Crystal & Symmetry & System & Method & Remark & Result \\
\hline
Ru4GeSi3 & R3 & - & vdW-DF-C09 & - & atomic volume 13.4 Å³/atom \\
La8Te & P-62m & +3% biaxial strain in the (11-20) plane & rev-vdW-DF2 & - & density of electronic states g(E) within roughly 0.2 eV on either side of the Fermi level 1.399 states/eV per atom \\
trigonal In$_{2}$AlN$_{2}$As & P3m1, no. 156 & - & LDA & - & lowest zone-centre optic mode frequency (negative when imaginary) 28.44 cm⁻¹ \\
α-quartz silica & P3$_{2}$21, no. 154 & biaxially strained by +3% in the (0001) plane, cell otherwise fixed & PET-OMat-S+D3(BJ) (machine-learned potential) & - & E(ε) − E(0) 6.951 meV/atom; average in-plane stress (tensile positive) 2.792 GPa \\
monoclinic Ti$_{6}$CN$_{5}$ & P2/m, no. 10 & - & r2SCAN & - & shortest N nearest-neighbour distance 2.115 angstrom; distance from nitrogen to the furthest atom in its first coordination sphere 2.150 angstrom \\
tetragonal MnFe$_{6}$Co & P4/mmm, no. 123 & P4/mmm ordered phase, 0% dissimilar pairs & PBE & - & atomic volume 11.4 Å³/atom \\
Bi2FeAlO6 & Pmm2 & +2% biaxial strain in the (001) plane & r2SCAN+rVV10 & not the ground state; doubtful & hole eff. mass (directional harmonic avg.) 2.329 m_e \\
tetragonal Na$_{2}$ScBiSb & P4/nmm, no. 129 & at a pressure of 2 GPa & rVV10 & - & density of electronic states g(E) within roughly 0.2 eV on either side of the Fermi level 0.829 states/eV per atom \\